{"formula": "LiIn₂SbTe₂", "sg": "I4̄m2", "case": "+0.75% equibiaxial strain in (110)", "xc": "TM", "calculated minimum direct energy gap [eV]": 0.670}
{"formula": "YScInN₃", "sg": "P3m1", "case": "-1% equibiaxial strain in (0001)", "xc": "DFT (PBEsol)", "calculated minimum direct energy gap [eV]": 1.880}